Computed values

At the HSE06 ΔSCF on r2SCAN+rVV10 geometries level, an S atom (in F3S; bonded to 3 F, and to O of the surface) of reacted SF4 (split into F3S (on O) and F (on Al)) on Al2O3(0001) (α phase, clean surface) (areal coverage of 0.73 per square nanometer) (remark: not checked against measurements; other products may be lower; less sure, as electrons probably drifted into a level that the hole pulls down) shows a S 2p3/2 XPS peak shift in binding energy, referenced to S with 4 bonded F neighbours in SF4 vapour of -2.22 eV.
At the HSE06 hybrid DFT level, Sn on Si's site next to Sn on Si's site in alpha-quartz SiO2 (P3221) (charge -1, spin 1/2, about C1 symmetry, nucleus: Sn with 4 O at 1.93 to 1.97 Å, part of the defect, 1.97 Å from the atom with the most spin) (remark: a lower, rearranged state exists) shows an atomic spin population (Voronoi partitioning) of 0.142 electrons, a l = 0 projected spin population in the atom's PAW sphere of 0.048 electrons, an atomic p spin population ρp (PAW sphere) of 0.014 electrons, a d-projected spin magnetization within the atom's PAW sphere of 0.020 electrons and a Nf↑ − Nf↓ in the atom's PAW sphere of 0.018 electrons.
At the HSE06 hybrid DFT level, the In-In pair (In_Sn–In_Sn) in cassiterite (O2Sn) (charge 0, spin 1, about Cs symmetry, nucleus: Sn with 6 O at 2.01 to 2.13 Å, 2.13 Å from the atom with the most spin) (remark: the isotropic part lacks core polarization) shows an a_iso(¹¹⁹Sn) of 74.9 MHz and an A_dip(¹¹⁹Sn) (A∥ = A_iso + 2A_dip) of 3.22 MHz.
At the HISS level, an N vacancy near the interface of Al2SiO5 on GaN(0001) (3.5 Å into the GaN from interface 2, the N face, (000-1), of GaN against Al2SiO5, at a site bonded to 4 Ga) (remark: one site in one model; the same calculation in HSE06 missed its lab check) shows an effective correlation energy U for defect charge q = 0 of -0.47 eV.
According to r2SCAN meta-GGA, an O atom (bonded to 2 Ga and 1 Zn; 2.96 Å from the defect) at interstitial H (charge +1; as a hydroxyl; nearest metals Ga at 2.4 Å, Zn at 2.6 Å, Ga at 3.2 Å, Zn at 3.4 Å and Zn at 3.6 Å) in amorphous Ga-Zn oxide (Ga:Zn = 1:1) (remark: not checked against measurements; a learned potential made the glass; includes a lasting rearrangement of the glass; without the cell's charged background, about 0.2 eV higher per unit of positive charge; with the core hole its sign may differ) has an initial-state O 1s binding energy relative to the average for oxygen in the defect-free film of 0.16 eV and a defect-induced initial-state shift in the O 1s binding energy of the same atom of 0.07 eV.
At the r2SCAN meta-GGA level, an O atom (bonded to 1 In and 3 Zn; to 2 In and 2 Zn without the defect; 2.67 Å from the defect) at an O vacancy holding two H (charge 0; as two H on metals; the missing O was bonded to 2 In and 1 Zn; nearest metals Zn at 1.8 Å, In at 1.9 Å, In at 2.4 Å, In at 3.1 Å and Zn at 3.6 Å) in amorphous oxide of In and Zn in the atomic ratio 1:2 (remark: not checked against measurements; a learned potential made the glass; with the core hole its sign may differ) shows an initial-state O 1s binding energy relative to the average for oxygen in the defect-free film of -0.37 eV and a defect-induced initial-state shift in the O 1s binding energy of the same atom of -0.48 eV.
At the LAK on r2SCAN geometries level, an O atom (bonded to 1 In and 2 Ga; 3.28 Å from the defect) at an O vacancy holding one H (charge -1; as H on metal; the missing O was bonded to 2 In, 1 Ga and 1 Zn; nearest metals Zn at 2.0 Å, Ga at 2.1 Å, In at 2.3 Å, In at 2.5 Å and In at 3.2 Å) in amorphous In-Ga-Zn-O (In:Ga:Zn = 3:1:1) (remark: such values missed their lab check; a learned potential made the glass; it may ionize in a larger cell; metals trap two of the electrons, and in HSE06 such forms are almost never as stable as charge +1) shows a C_Q (e²qQ/h) of ¹⁷O of 4.88 MHz.
At the rev-vdW-DF2 level, the reaction Si3H8* → SiH3SiH2* + SiH3* on Ni/Si-terminated NiSi(111) precovered with 6.9 Cl per nm² (1.16 nm² cell) (remark: not checked against measurements; an adsorbed state may be short-lived) shows a reaction energy relative to isolated adsorbed species, without coadsorbate interactions of -0.71 eV.
According to PBEsol on HSE06 geometries, a Be-on-Si substitution (Be_Si) in 4H-CSi (#186) (4H polytype, charge -1, spin 1/2, on the hexagonal site of Si, about Cs symmetry, nucleus: Si with 4 C at 1.86 to 1.90 Å, 1.86 Å from the atom with the most spin) has an atomic spin population (Voronoi partitioning) of 0.007 electrons.
At the HSE06 + one-dimensional multiphonon theory level, the Si-W pair (Si_Hf–W_Hf) in m-HfO2 (μ_tot(q = -1) = 1 μB, μ_tot(q = -2) = 2 μB, q = -2 in a metastable atomic configuration) (remark: may be a broken-symmetry spin state; such values missed their lab check badly, and real capture can be far faster) shows an electron capture cross-section σn at 300 K via direct multiphonon emission, defect charge q = -1 before capture of 9.6e-17 cm², an electron capture cross-section σn at 150 K via direct multiphonon emission, defect charge q = -1 before capture of 2.3e-17 cm², an electron capture cross-section σn at 450 K via direct multiphonon emission, defect charge q = -1 before capture of 1.8e-16 cm², a Cn (300 K, direct multiphonon capture, defect charge q = -1 before capture) of 8.9e-10 cm³/s and an activation energy of the electron capture cross-section near 300 K, charge state -1 of 0.04 eV.
According to r2SCAN+rVV10, a gain peak (mostly the symmetric C-H stretch of CH3 bonded to C) in the infrared difference spectrum (after less before, reacting groups only, field normal to the surface, 20 cm-1 line width) of the step ZnEt2 → ZnEt* + Et* on uncovered (111) face of rhodium (in-plane cell area of 1.0 nm²) (remark: not checked against measurements; the product may have lower forms) has a per-cell gain in infrared absorption intensity, given as that of one equally tall line of 1.4 km/mol.
At the HSE06 on r2SCAN+rVV10 geometries level, a free-standing (011) film of 8 cation layers cut from polar orthorhombic (Pca21) Hf0.5Zr0.5O2 (polar axis c, Hf and Zr in alternate planes, bare) (remark: not checked against measurements; includes the effect of the field from its faces' net charge; it may have no barrier to the lower form; only metastable) shows a slab energy in excess of the bulk crystal divided by the total area of both surfaces of 1.631 J m-2 and an energy above the bulk monoclinic (P21/c) polymorph of 543.5 meV per cation.
At the HSE06 on r2SCAN+rVV10 geometries level, La/Mo co-substituted Pca2₁ ZrO2 (La on 6.25% of cation sites, Mo on 3.12% of cation sites) (0 GPa, one Zr29La2MoO64 quasirandom supercell, spatially uniform +P to −P switching, cross-plane oxygen motion through Pbcm) shows a theoretical electronic band gap (at the transition state) of 3.21 eV.
At the rev-vdW-DF2 level, the reaction Zr(N(CH3)2)(Cp)* → Zr(N(CH3)2)* + (Cp)* on Al-terminated D023-ZrAl3(110) shows a r(Zr···C) of the scissile bond in the transition structure of 4.06 Å, a magnitude of the imaginary frequency at the transition state in the rigid-slab approximation of 43 cm^-1, a total net Bader charge of the adsorbed species in the TS geometry of 0.03 e and a ΔE_ZPE‡ for the forward reaction of -0.09 eV.
At the HSE06 hybrid DFT level, the Ca-Ge pair (Ca_Al–Ge_Al) in wurtzite AlN (charge +1, spin 1/2, about C1 symmetry, nucleus: N with 3 Al at 1.90 to 1.94 Å and 1 Ca at 2.21 Å, with the most spin) shows a ¹⁴N HFC principal value Aii (lowest in magnitude) of -12.1 MHz, a ¹⁴N A-tensor eigenvalue of intermediate magnitude of -12.1 MHz, a ¹⁴N HFC tensor principal value of greatest magnitude of 96.2 MHz and a core contribution to A_iso(¹⁴N) of -35.9 MHz.
According to HSE06 hybrid DFT, an Y-on-Ti substitution (Y_Ti) in anatase (O2Ti) (spin magnetic moments of 1 and 0 μB in charge states 0 and -1, respectively) (remark: the same atoms are lower as another defect; the host also self-traps holes; from an extrapolated curve; such barriers missed their lab check, and real ones can be far lower) has a ΔEb for hole capture, q = -1 (classical, from potential energy curves along the configuration coordinate) of 0.03 eV and a hole capture barrier from Marcus theory (initial charge state -1) of 0.04 eV.
At the DD-r2SCAN level, a N-on-O substitution (N_O) in A-type La2O3 (spin magnetic moments of 0 and 1 μB in charge states +5 and +4, respectively) (remark: an unsure charge correction; such values missed their lab check) shows an emission bandwidth at 0 K for electron capture by a center of charge +5 of 0.55 eV.
At the r2SCAN+rVV10//rev-vdW-DF2 level, a SiH3SiH2 adsorbate on Si-terminated NbSi2(10-12) bearing 16.9 Nb atoms nm⁻² (in-plane cell area 1.53 nm²) (remark: the same calculation in rev-vdW-DF2 missed its lab check on clean surfaces; the surface itself rearranges; the layer rearranges into a lower form than its reference; an adsorbed state may be short-lived; the layer is metastable) shows a formation energy with SiH4(g) and H2(g) as reference states of -2.96 eV.
At the TASK on r2SCAN+rVV10 geometries level, a shorted capacitor of tetragonal (P4mm) PbZr0.5Ti0.5O3 (001) between TiC(001) electrodes (17 cation planes thick, ending in (Zr,Ti)O2, ordered alloy, rock-salt TiC strained to fit the film, abrupt single-domain model) (remark: not checked against measurements; the electrode is strained by up to 7.7%; carriers spilled into the film in r2SCAN+rVV10, so barriers and fields reflect a pinned band edge, not the interface) shows an out-of-plane electric field in the film (negative when opposite to the polarization) of -4.5 MV/cm.
According to r2SCAN+rVV10, the reaction Zn-O + HCl → Zn-Cl + H-O of one molecule with one Zn-O bond in amorphous phase of ZnSnO3 (at one 2.1 Å bond picked as typical, with the attacked Zn bonded to 6 O, and the leaving O to 3 Zn and 1 Sn at angles of 89°, 107° and 148° to the bond, before the molecule comes) (remark: a learned potential made the glass) has a QTAIM charge of the attacked Zn center of 1.35 e and a partial charge (Bader) on the leaving O of -1.26 e.
According to r2SCAN+rVV10, a rearranged form of hydroxylated tetragonal SrTiO3(001), SrO-ended, with OH that bridge two Sr and lattice OH, after adsorbing 3.3 HF per nm² (1.21 nm² cell) has an avg. Bader partial charge, added F on 2 Sr of -0.85 e and a mean F-Sr bond length for added F bonded to 2 Sr of 2.550 Å.
At the HISS level, interstitial O near the interface of amorphous HfO2 on amorphous In2O3 (2.3 Å into the amorphous In2O3 from interface 2, bonded to 1 In + 1 O at charge +2, bonded to 3 In at charge -2) (remark: one site in one model; shallow levels aren't counted; the defect moves or rebonds away from this site; its depth differs with its charge) shows an energetically favored charge state with the Fermi level at the top of the valence band of amorphous In2O3 of 2 e and a q at EF = E_CBM of amorphous In2O3 of -2 e.
According to r2SCAN meta-GGA, a Zn atom (bonded to 4 O; 4.00 Å from the defect) at interstitial H (charge -1; as H on metal; nearest metals Ga at 1.6 Å, Ga at 2.3 Å, Ga at 2.5 Å, Ga at 2.7 Å and Ga at 3.0 Å) in amorphous In-Ga-Zn-O (In:Ga:Zn = 2:3:1) (remark: such values missed their lab check; a learned potential made the glass; usually not the lowest form at this charge) has a ⁶⁷Zn quadrupole coupling C_Q (eQV_zz/h) of 20.7 MHz and a η (EFG) of 0.85.
According to ωB97X-D3(BJ), the pre-reaction complex of the gas-phase ligand exchange Hf(CH3)3Cl + Al(CH3)3 → Hf(CH3)4 + Al(CH3)2Cl (multiplicity = 1) has a distance between the Hf and Cl atoms whose bond is broken in the reaction of 2.37 Å, a hafnium-chlorine bond order from Mayer analysis for the bond that the reaction breaks of 1.12, a distance between the Al and C atoms whose bond is broken in the reaction of 2.05 Å, an aluminum-carbon bond order from Mayer analysis for the bond that the reaction breaks of 0.73, a d(Hf–C) for the bond formed by the reaction of 2.56 Å and a hafnium-carbon bond order from Mayer analysis for the bond that the reaction forms of 0.41.
According to r2SCAN meta-GGA, Mg-Hf co-doped wurtzite Al0.75Sc0.25N with 4.17% Mg and 4.17% Hf on the cation sites (cell relaxed to zero stress, single Al32Sc12Hf2Mg2N48 SQS, lowest-energy polarization inversion path found with no imposed uniformity, 48 f.u.) (remark: not checked against measurements) has a polarisation switching barrier of 67.0 meV per formula unit.
At the rev-vdW-DF2 with spin-orbit coupling level, a pair of parallel-oriented WSi2N4 septuple layers stacked AbBcBbA BcCaCcB from bottom to top (compressed along the stacking direction at 1 GPa, stacking written bottom first, anions in caps) (remark: not checked against measurements) shows a VBM at Γ relative to the vacuum level above of -5.163 eV, a layer-projected weight of the valence band maximum (VBM) on layer 1 from the bottom of 93 %, a layer-projected weight of the valence band maximum (VBM) on layer 2 from the bottom of 7 %, a conduction band minimum at K relative to the top vacuum level of -3.311 eV, a contribution of layer 1 from the bottom to the conduction band minimum of 0.00 % and a contribution of layer 2 from the bottom to the conduction band minimum of 100 %.
According to r2SCAN meta-GGA, the Mg-N pair (Mg_In–N_O) in bixbyite In2O3 (lowest-energy structure taken separately for each charge) (remark: not checked against measurements) has a charge-state +2 relaxation volume, Fermi level pinned to the valence band edge of 4.4 Å³ and a relaxation volume in charge state +2 with the Fermi level at the conduction band minimum of 15.2 Å³.
According to r2SCAN+rVV10, SiHCl3 on pristine hexagonal wurtzite ZnO(10-10) (molecularly adsorbed at 0.75 per nm²) (remark: at best metastable, as a reacted form is lower in r2SCAN+rVV10) has a q_ads (Bader, net) of 0.26 e and a vacuum energy level shift on adsorption of 0.35 eV.
According to RPBE on r2SCAN geometries, dissolved Fe in TaC (Fm-3m) (rich limits set by the pure elements or spontaneous vacancies, ignoring other compounds) (remark: not checked against measurements) has an equilibrium Ea for interstitial diffusion from the ground-state site, Ta-rich of 5.29 eV and an equilibrium Ea for interstitial diffusion from the ground-state site, C-rich of 5.71 eV.
At the transition-state theory on r2SCAN+rVV10 level, the etch step CF3I(g) → CF3 (on 2 Mg and 1 O) + I (on 2 Mg), with the surface's Mg-O parted (CF3I breaking its C-I bond) on clean MgO(100) surface (simulation cell of 1.41 nm²) (remark: not checked against measurements; a lower path may exist) shows a log10 of the forward rate per vacant site (s⁻¹) from the gas at a reactant partial pressure of 1 Torr and 25 °C of -27.6, a log10 of the forward rate per vacant site (s⁻¹) from the gas at a reactant partial pressure of 1 Torr and 250 °C of -15.2, a log10 of the forward rate per vacant site (s⁻¹) from the gas at a reactant partial pressure of 1 Torr and 600 °C of -8.4, a log10 of the rate constant in s⁻¹ for reaction from the adsorbed state at 25 °C of -22.8, a log10 of the rate constant in s⁻¹ for reaction from the adsorbed state at 250 °C of -7.6 and a log10 of the rate constant in s⁻¹ for reaction from the adsorbed state at 600 °C of 0.5.
According to rev-vdW-DF2, F on S's site in free-standing monolayer WS2 (2H) under 2% biaxial tension (remark: a lower bound, as the guest's own compounds aren't counted; not checked against measurements) has a formation energy of the neutral defect under W-rich conditions, with μ_F referenced to F2 gas of -1.21 eV and a formation energy of the neutral defect under S-rich conditions, with μ_F referenced to F2 gas of 0.02 eV.
According to r2SCAN with a full core hole, an O atom (of a hydroxyl; neighbours Zn at 1.93 Å (which has 4 O), Zn at 1.97 Å (4 O); H at 0.982 Å; 0.98 Å from the defect) at interstitial H (charge +1; as a hydroxyl; nearest metals Zn at 2.4 Å, Zn at 2.6 Å, Zn at 2.6 Å, Zn at 2.8 Å and Zn at 2.9 Å) in amorphous oxide of In and Zn in the atomic ratio 1:5 (broadening = 1 eV, energy calibrated to expt. ZnO peak) (remark: not checked against measurements; a learned potential made the glass; includes a lasting rearrangement of the glass) has a cross-section at the top of the only O K-edge NEXAFS peak of 1.24 Mb.